Relaxed structures from a DFT study of Si substituting for Hf at the (011) twin boundary in monoclinic HfO2

They can include metastable forms and reference structures, such as a clean host or a free molecule. Learned potentials proposed many of the starting structures, and made any amorphous part.

A slab (107 Hf, 216 O and 1 Si atoms), relaxed in r2SCAN:
324
Lattice="9.3556 -7.3571 0 5.9847 7.3571 0 0 0 45.45" pbc="T T F"
O 8.652 -2.868 6.503
O 4.409 4.489 6.504
O 9.523 4.489 6.504
O 2.803 0.831 7.245
O 7.916 0.831 7.245
O 13.03 0.831 7.245
Hf 7.843 -4.555 7.37
Hf 3.601 2.803 7.37
Hf 8.715 2.803 7.37
Hf 2.953 -1.28 7.551
Hf 8.067 -1.28 7.551
Hf 13.18 -1.28 7.551
O 9.577 -5.294 7.785
O 6.589 -2.642 7.787
O 11.702 -2.642 7.787
O 5.335 2.063 7.785
O 10.448 2.063 7.785
O 7.46 4.715 7.787
O 4.222 -1.618 9.039
O 9.335 -1.618 9.039
O 5.093 5.74 9.039
O 7.12 -4.598 9.286
Hf 1.252 1.356 9.312
Hf 6.365 1.356 9.312
Hf 11.479 1.356 9.312
O 2.878 2.76 9.286
O 7.992 2.76 9.286
O 1.885 -0.645 9.403
O 6.998 -0.645 9.403
O 12.112 -0.645 9.403
Hf 5.916 -2.643 9.686
Hf 11.029 -2.643 9.686
Hf 6.787 4.714 9.687
O 8.927 -6.559 10.348
O 9.894 -4.206 10.257
O 4.685 0.798 10.348
O 9.798 0.798 10.348
O 5.651 3.151 10.257
O 10.765 3.151 10.257
Hf 3.463 -0.741 10.887
Hf 8.576 -0.742 10.887
Hf 13.69 -0.742 10.887
O 7.506 -2.711 11.129
O 12.62 -2.711 11.129
O 8.378 4.646 11.129
Hf 8.167 -4.755 11.231
Hf 3.924 2.602 11.231
Hf 9.038 2.602 11.231
O 2.364 1.128 11.329
O 7.478 1.128 11.329
O 12.591 1.128 11.329
O 5.159 -1.741 11.478
O 10.272 -1.741 11.478
O 6.03 5.617 11.478
O 9.364 -5.249 12.788
O 5.122 2.109 12.788
O 10.235 2.108 12.788
O 2.832 -0.806 12.929
O 7.946 -0.806 12.929
O 13.059 -0.806 12.929
Hf 6.373 -2.26 13.036
Hf 11.486 -2.26 13.036
Hf 7.244 5.097 13.036
O 7.032 -4.297 13.119
O 2.79 3.06 13.119
O 7.903 3.06 13.119
Hf 1.698 1.091 13.354
Hf 6.811 1.091 13.354
Hf 11.925 1.091 13.354
O 5.608 -0.463 13.855
O 10.722 -0.463 13.854
O 6.479 6.894 13.854
O 4.712 -2.832 14.125
O 9.826 -2.832 14.125
O 5.584 4.526 14.125
Hf 8.607 -4.386 14.591
Hf 4.365 2.971 14.591
Hf 9.478 2.971 14.591
O 3.264 1.017 14.819
O 8.377 1.017 14.819
O 13.49 1.017 14.819
Hf 3.929 -1.001 14.911
Hf 9.043 -1.001 14.911
Hf 14.156 -1.001 14.911
O 7.466 -2.46 14.996
O 12.58 -2.46 14.996
O 8.338 4.898 14.996
O 10.25 -5.479 15.174
O 6.007 1.878 15.174
O 11.121 1.878 15.174
O 5.151 -1.329 16.504
O 10.264 -1.329 16.504
O 6.022 6.028 16.504
O 7.975 -4.419 16.599
O 3.733 2.938 16.599
O 8.847 2.938 16.599
Hf 2.172 1.491 16.705
Hf 7.286 1.491 16.705
Hf 12.399 1.491 16.705
O 2.792 -0.565 16.805
O 7.906 -0.565 16.805
O 13.019 -0.565 16.805
Hf 6.804 -2.46 17.016
Hf 11.918 -2.46 17.016
Hf 7.676 4.897 17.016
O 5.597 -4.028 17.4
O 10.71 -4.028 17.399
O 6.468 3.329 17.4
O 10.059 -6.413 18.123
O 5.817 0.944 18.123
O 10.93 0.944 18.123
Hf 4.322 -0.639 18.365
Hf 9.435 -0.639 18.365
Hf 14.549 -0.639 18.365
O 8.35 -2.615 18.475
O 3.336 1.265 18.528
O 8.45 1.266 18.528
O 13.563 1.266 18.528
O 4.107 4.742 18.475
O 9.221 4.742 18.475
Hf 9.125 -4.583 18.61
Hf 4.883 2.774 18.609
Hf 9.996 2.774 18.61
O 5.958 -1.696 18.885
O 11.071 -1.696 18.885
O 6.829 5.661 18.885
O 5.395 -4.213 20.145
O 10.509 -4.213 20.144
O 6.266 3.144 20.145
O 3.192 -0.719 20.264
O 8.306 -0.719 20.264
O 13.419 -0.718 20.264
Hf 2.188 1.279 20.296
Hf 7.302 1.279 20.296
Hf 12.415 1.279 20.296
O 7.894 -4.434 20.353
Hf 7.095 -2.513 20.36
Hf 12.209 -2.513 20.36
O 3.652 2.922 20.352
O 8.765 2.923 20.352
Hf 7.967 4.844 20.36
O 9.662 -6.514 20.897
O 5.42 0.842 20.896
O 10.534 0.843 20.898
O 5.972 -1.733 21.8
O 11.086 -1.732 21.799
O 6.844 5.625 21.799
Hf 9.046 -4.777 22.149
O 8.35 -2.67 22.137
O 3.056 1.171 22.113
O 8.169 1.171 22.113
O 13.282 1.172 22.114
Hf 4.805 2.58 22.148
Hf 9.918 2.58 22.149
O 4.108 4.686 22.136
O 9.221 4.686 22.137
Hf 4.35 -0.644 22.342
Hf 9.463 -0.644 22.341
Hf 14.577 -0.644 22.341
O 5.658 -4.196 23.004
O 10.773 -4.196 23.003
O 6.53 3.161 23.003
O 9.583 -6.503 23.364
O 5.341 0.854 23.363
O 10.454 0.854 23.364
Hf 6.806 -2.561 23.653
Hf 11.919 -2.561 23.651
Hf 7.677 4.795 23.652
O 2.732 -0.636 23.888
O 7.846 -0.635 23.889
O 12.959 -0.635 23.887
Hf 2.091 1.398 24.037
Hf 7.206 1.398 24.037
Hf 12.318 1.399 24.038
O 7.942 -4.42 24.051
O 3.7 2.936 24.05
O 8.813 2.935 24.052
O 5.033 -1.667 24.161
O 10.145 -1.668 24.159
O 5.904 5.689 24.158
O 10.366 -5.21 25.596
O 6.126 2.146 25.597
O 11.236 2.148 25.599
O 7.436 -2.502 25.684
O 12.551 -2.502 25.682
Hf 14.151 -1.013 25.749
O 8.309 4.853 25.683
Hf 3.923 -1.016 25.752
Hf 9.037 -1.016 25.751
O 3.261 1.022 25.843
O 8.374 1.022 25.845
O 13.487 1.025 25.842
Hf 8.582 -4.368 26.107
Hf 4.341 2.988 26.104
Hf 9.452 2.988 26.109
O 4.618 -2.78 26.708
O 9.733 -2.779 26.707
O 0.546 -0.425 26.677
O 5.656 -0.424 26.683
O 10.773 -0.422 26.674
O 5.49 4.578 26.704
Hf 1.69 1.144 27.344
Hf 6.806 1.144 27.346
Hf 11.917 1.147 27.346
O 7.016 -4.264 27.603
Hf 6.371 -2.225 27.632
Hf 11.49 -2.222 27.623
O 2.774 3.09 27.599
O 7.887 3.09 27.606
Hf 7.245 5.13 27.629
O 2.826 -0.751 27.739
O 7.937 -0.748 27.741
O 13.054 -0.742 27.732
O 9.299 -5.297 27.903
O 5.062 2.064 27.9
O 10.17 2.062 27.91
O 5.207 -1.64 29.209
O 10.324 -1.621 29.194
O 6.086 5.72 29.201
O 2.336 1.178 29.368
O 7.446 1.183 29.379
O 12.557 1.187 29.372
Hf 8.149 -4.687 29.481
O 7.505 -2.649 29.529
O 12.625 -2.642 29.513
Hf 3.909 2.671 29.47
Hf 9.021 2.669 29.488
O 8.384 4.706 29.53
Hf 3.472 -0.708 29.78
Hf 8.583 -0.71 29.782
Hf 13.699 -0.705 29.773
O 8.88 -6.49 30.369
O 9.884 -4.122 30.41
O 4.64 0.867 30.364
O 9.745 0.867 30.385
O 5.639 3.24 30.421
O 10.755 3.235 30.422
Hf 5.936 -2.552 31.012
Hf 11.044 -2.536 30.993
Hf 6.811 4.815 31.009
O 1.898 -0.616 31.259
O 7.005 -0.614 31.271
O 12.132 -0.6 31.251
Hf 1.26 1.421 31.299
Hf 6.376 1.428 31.305
Hf 11.486 1.425 31.311
O 7.078 -4.451 31.428
O 2.827 2.915 31.386
O 7.939 2.921 31.44
O 4.207 -1.599 31.596
O 9.305 -1.622 31.568
O 5.083 5.762 31.568
O 9.471 -5.367 32.892
O 5.192 1.977 32.881
O 10.311 2.004 32.895
O 11.714 -2.493 33.003
O 6.569 -2.533 33.051
O 7.467 4.857 33.064
Hf 3.045 -1.037 33.176
Hf 8.133 -1.047 33.168
Hf 13.284 -1.033 33.166
O 2.415 0.997 33.171
O 7.493 0.997 33.197
O 12.614 0.993 33.198
Hf 3.496 2.998 33.378
Hf 7.729 -4.437 33.468
Hf 8.589 2.943 33.488
O 8.881 -2.857 34.044
O 9.891 -0.49 34.048
O 4.691 4.523 33.983
O 3.769 -2.844 34.079
O 4.749 -0.473 34.138
O 5.67 6.901 34.096
Hf 5.925 1.086 34.647
Hf 11.029 1.067 34.647
Hf 10.251 -6.239 34.668
O 11.319 -4.267 34.836
O 6.154 -4.339 34.947
O 6.99 3.034 34.935
Hf 5.541 -2.274 35.003
Hf 10.61 -2.263 34.995
Hf 6.428 5.123 34.98
O 7.077 -0.782 35.103
O 12.18 -0.817 35.142
O 8.464 -5.388 35.243
O 1.923 -0.692 35.223
O 9.266 1.97 35.278
O 4.102 2.104 35.252
Si 3.065 2.828 36.41
O 5.123 5.51 36.503
O 4.378 -1.742 36.597
O 9.508 -1.661 36.563
O 6.454 1.117 36.675
O 11.685 1.115 36.679
O 1.864 1.604 36.74
Hf 7.296 -4.735 36.82
O 11.761 -2.968 36.805
O 6.708 -2.728 36.84
Hf 8.058 2.618 36.854
O 7.517 4.62 36.852
Hf 7.752 -0.863 37.349
Hf 12.874 -0.81 37.315
O 9.088 -4.177 37.497
Hf 2.702 -0.939 37.528
O 4.294 2.929 37.547
O 9.83 3.119 37.663
O 14.002 0.857 37.807
O 8.728 0.875 37.92
Hf 9.965 -5.842 38.346
Hf 5.118 -2.633 38.331
Hf 5.34 1.319 38.338
Hf 10.665 1.354 38.342
Hf 5.863 4.804 38.254
Hf 10.172 -2.627 38.4
O 3.525 0.605 38.445
O 0.876 -0.642 38.464
O 6.039 -0.684 38.578
O 11.179 -0.657 38.552
O 6.61 2.905 38.728
O 6.048 -4.526 38.759
O 8.513 -1.815 38.937
O 13.584 -1.79 38.907
O 3.413 -2.022 39.017
O 10.609 -4.365 39.436

A slab (108 Hf and 216 O atoms), relaxed in r2SCAN:
324
Lattice="9.3556 -7.3571 0 5.9847 7.3571 0 0 0 45.45" pbc="T T F"
O 8.65 -2.875 6.506
O 4.408 4.482 6.506
O 9.522 4.482 6.506
O 2.799 0.824 7.25
O 7.913 0.824 7.25
O 13.026 0.824 7.25
Hf 7.842 -4.562 7.373
Hf 3.6 2.795 7.373
Hf 8.714 2.795 7.373
Hf 2.952 -1.287 7.554
Hf 8.065 -1.287 7.554
Hf 13.179 -1.287 7.554
O 9.575 -5.304 7.786
O 6.588 -2.649 7.789
O 11.701 -2.649 7.789
O 5.333 2.054 7.786
O 10.446 2.054 7.786
O 7.459 4.708 7.789
O 4.221 -1.625 9.041
O 9.334 -1.625 9.041
O 5.092 5.732 9.041
O 7.12 -4.605 9.288
Hf 1.252 1.348 9.313
Hf 6.366 1.348 9.313
Hf 11.479 1.348 9.313
O 2.878 2.753 9.288
O 7.991 2.753 9.288
O 1.884 -0.653 9.405
O 6.997 -0.653 9.405
O 12.111 -0.653 9.405
Hf 5.915 -2.651 9.689
Hf 11.029 -2.651 9.689
Hf 6.786 4.706 9.689
O 8.927 -6.567 10.35
O 9.893 -4.214 10.258
O 4.685 0.79 10.35
O 5.651 3.143 10.258
O 10.764 3.143 10.258
O 9.798 0.79 10.35
Hf 3.463 -0.749 10.889
Hf 8.576 -0.749 10.889
Hf 13.69 -0.749 10.889
O 7.506 -2.718 11.131
O 12.619 -2.718 11.131
O 8.377 4.639 11.131
Hf 8.167 -4.763 11.233
Hf 3.924 2.594 11.233
Hf 9.038 2.594 11.233
O 2.364 1.121 11.331
O 7.478 1.121 11.331
O 12.591 1.121 11.331
O 5.158 -1.749 11.48
O 10.271 -1.749 11.48
O 6.029 5.608 11.48
O 9.365 -5.254 12.79
O 5.123 2.103 12.79
O 10.236 2.103 12.79
O 2.832 -0.813 12.931
O 7.945 -0.813 12.931
O 13.059 -0.813 12.931
Hf 6.373 -2.267 13.039
Hf 11.486 -2.267 13.039
Hf 7.244 5.09 13.039
O 7.032 -4.304 13.121
O 2.79 3.053 13.121
O 7.903 3.053 13.121
Hf 1.698 1.084 13.356
Hf 6.811 1.084 13.356
Hf 11.925 1.084 13.356
O 5.608 -0.469 13.854
O 10.721 -0.469 13.854
O 6.479 6.888 13.854
O 4.713 -2.838 14.128
O 9.827 -2.838 14.128
O 5.584 4.519 14.128
Hf 8.607 -4.392 14.593
Hf 4.365 2.965 14.593
Hf 9.479 2.965 14.593
O 3.263 1.011 14.821
O 8.377 1.011 14.821
O 13.49 1.011 14.821
Hf 3.929 -1.007 14.912
Hf 9.043 -1.007 14.912
Hf 14.156 -1.007 14.912
O 7.466 -2.466 14.998
O 12.58 -2.466 14.998
O 8.338 4.892 14.998
O 10.249 -5.488 15.176
O 6.007 1.87 15.176
O 11.12 1.87 15.176
O 5.151 -1.333 16.505
O 10.265 -1.333 16.505
O 6.023 6.024 16.505
O 7.975 -4.425 16.6
O 3.733 2.932 16.6
O 8.846 2.932 16.6
Hf 2.172 1.485 16.706
Hf 7.285 1.485 16.706
Hf 12.399 1.485 16.706
O 2.792 -0.571 16.806
O 7.906 -0.571 16.806
O 13.019 -0.571 16.807
Hf 6.804 -2.466 17.017
Hf 11.917 -2.466 17.017
Hf 7.675 4.892 17.017
O 5.596 -4.034 17.398
O 10.709 -4.034 17.398
O 6.467 3.324 17.398
O 10.061 -6.418 18.127
O 5.819 0.939 18.127
O 10.933 0.939 18.127
Hf 4.321 -0.645 18.366
Hf 9.435 -0.645 18.366
Hf 14.548 -0.645 18.366
O 8.349 -2.621 18.476
O 3.337 1.26 18.529
O 8.451 1.26 18.529
O 13.564 1.26 18.529
O 4.107 4.736 18.476
O 9.22 4.736 18.476
Hf 9.125 -4.588 18.611
Hf 4.883 2.769 18.611
Hf 9.996 2.769 18.611
O 5.957 -1.701 18.886
O 11.071 -1.701 18.886
O 6.829 5.656 18.886
O 5.398 -4.217 20.142
O 10.511 -4.217 20.142
O 6.269 3.14 20.142
O 3.192 -0.724 20.265
O 8.305 -0.724 20.265
O 13.419 -0.724 20.265
Hf 2.187 1.274 20.296
Hf 7.3 1.274 20.296
Hf 12.414 1.274 20.296
O 7.895 -4.44 20.354
Hf 7.094 -2.519 20.361
Hf 12.207 -2.519 20.361
O 3.653 2.917 20.354
O 8.766 2.917 20.354
Hf 7.965 4.838 20.361
O 9.662 -6.517 20.9
O 5.42 0.84 20.9
O 10.533 0.84 20.9
O 5.97 -1.738 21.8
O 11.083 -1.738 21.8
O 6.841 5.62 21.8
O 8.347 -2.676 22.138
O 3.053 1.166 22.115
O 8.166 1.166 22.115
O 13.28 1.166 22.115
O 4.105 4.681 22.138
O 9.219 4.681 22.138
Hf 9.042 -4.783 22.153
Hf 4.8 2.575 22.153
Hf 9.914 2.575 22.153
Hf 4.347 -0.649 22.343
Hf 9.461 -0.649 22.343
Hf 14.574 -0.649 22.343
O 5.657 -4.202 23.003
O 10.77 -4.202 23.003
O 6.528 3.155 23.003
O 9.579 -6.51 23.367
O 5.337 0.848 23.367
O 10.45 0.848 23.367
Hf 6.803 -2.567 23.653
Hf 11.916 -2.567 23.653
Hf 7.674 4.79 23.653
O 2.729 -0.641 23.889
O 7.842 -0.641 23.889
O 12.955 -0.641 23.889
Hf 2.088 1.392 24.038
Hf 7.201 1.392 24.038
Hf 12.315 1.392 24.038
O 7.939 -4.426 24.052
O 3.697 2.931 24.052
O 8.81 2.931 24.052
O 5.028 -1.675 24.161
O 10.142 -1.675 24.161
O 5.9 5.682 24.16
O 10.364 -5.212 25.598
O 6.122 2.145 25.598
O 11.235 2.145 25.598
O 7.434 -2.508 25.684
O 12.547 -2.508 25.684
O 8.305 4.849 25.684
Hf 3.921 -1.019 25.751
Hf 9.034 -1.019 25.752
Hf 14.148 -1.019 25.752
O 3.257 1.019 25.843
O 8.37 1.019 25.843
O 13.484 1.019 25.843
Hf 8.579 -4.374 26.109
Hf 4.337 2.983 26.109
Hf 9.45 2.983 26.109
O 4.614 -2.783 26.71
O 9.728 -2.783 26.71
O 0.543 -0.428 26.674
O 5.656 -0.428 26.674
O 10.77 -0.428 26.675
O 5.486 4.574 26.71
Hf 1.687 1.141 27.346
Hf 6.8 1.141 27.346
Hf 11.914 1.141 27.346
O 7.012 -4.271 27.605
Hf 6.371 -2.228 27.627
Hf 11.485 -2.228 27.627
O 2.769 3.086 27.605
O 7.883 3.086 27.605
Hf 7.243 5.129 27.627
O 2.823 -0.749 27.737
O 7.936 -0.749 27.737
O 13.05 -0.749 27.737
O 9.294 -5.303 27.905
O 5.052 2.054 27.905
O 10.165 2.054 27.905
O 5.21 -1.631 29.2
O 10.323 -1.631 29.2
O 6.081 5.727 29.2
O 2.328 1.178 29.376
O 7.441 1.178 29.375
O 12.555 1.178 29.376
Hf 8.145 -4.69 29.482
O 7.506 -2.649 29.522
O 12.62 -2.649 29.522
Hf 3.902 2.667 29.482
Hf 9.016 2.667 29.482
O 8.378 4.709 29.522
Hf 3.47 -0.711 29.779
Hf 8.583 -0.711 29.779
Hf 13.697 -0.711 29.779
O 8.874 -6.492 30.376
O 9.885 -4.123 30.405
O 4.632 0.865 30.376
O 9.745 0.865 30.376
O 5.643 3.234 30.405
O 10.756 3.234 30.405
Hf 5.931 -2.548 31.001
Hf 11.045 -2.548 31.001
Hf 6.802 4.809 31.001
O 1.892 -0.612 31.267
O 7.005 -0.612 31.267
O 12.119 -0.612 31.267
Hf 1.259 1.43 31.302
Hf 6.372 1.43 31.302
Hf 11.486 1.43 31.302
O 7.07 -4.438 31.422
O 2.828 2.919 31.422
O 7.941 2.919 31.422
O 4.197 -1.616 31.573
O 9.311 -1.616 31.573
O 5.069 5.741 31.573
O 9.434 -5.355 32.879
O 5.192 2.002 32.879
O 10.306 2.002 32.879
O 6.574 -2.52 33.044
O 11.687 -2.52 33.044
O 7.445 4.837 33.043
Hf 3.025 -1.037 33.162
Hf 8.139 -1.037 33.163
Hf 13.252 -1.037 33.162
O 2.391 1.01 33.184
O 7.504 1.01 33.184
O 12.618 1.01 33.183
Hf 7.715 -4.406 33.471
Hf 3.473 2.951 33.47
Hf 8.586 2.951 33.47
O 3.773 -2.839 34.038
O 8.886 -2.839 34.039
O 4.644 4.518 34.039
O 4.764 -0.473 34.08
O 9.877 -0.473 34.079
O 5.635 6.884 34.079
Hf 10.168 -6.269 34.635
Hf 5.925 1.089 34.635
Hf 11.039 1.089 34.636
O 6.129 -4.307 34.941
O 11.242 -4.307 34.941
O 7.001 3.05 34.941
Hf 5.529 -2.255 34.969
Hf 10.643 -2.255 34.969
Hf 6.401 5.102 34.969
O 1.956 -0.767 35.105
O 7.069 -0.767 35.105
O 12.183 -0.767 35.105
O 8.429 -5.331 35.274
O 4.187 2.027 35.274
O 9.3 2.027 35.274
O 4.332 -1.737 36.549
O 9.446 -1.736 36.55
O 5.203 5.62 36.55
O 1.418 1.146 36.684
O 6.532 1.146 36.685
O 11.645 1.146 36.685
Hf 7.235 -4.696 36.846
Hf 2.993 2.661 36.846
Hf 8.107 2.661 36.846
O 6.66 -2.68 36.853
O 11.774 -2.68 36.853
O 7.531 4.677 36.854
Hf 2.635 -0.845 37.338
Hf 7.748 -0.844 37.338
Hf 12.862 -0.845 37.338
O 8.925 -4.166 37.765
O 3.673 0.876 37.84
O 8.786 0.876 37.841
O 13.9 0.877 37.841
O 4.682 3.191 37.767
O 9.796 3.191 37.767
Hf 5.051 -2.561 38.303
Hf 10.164 -2.56 38.303
Hf 5.922 4.796 38.303
Hf 9.805 -5.982 38.368
Hf 5.563 1.375 38.368
Hf 10.676 1.375 38.368
O 0.945 -0.617 38.616
O 6.058 -0.617 38.616
O 11.172 -0.617 38.616
O 6.023 -4.472 38.77
O 11.137 -4.472 38.769
O 6.894 2.885 38.77
O 3.428 -1.719 38.948
O 8.541 -1.72 38.948
O 13.655 -1.719 38.948
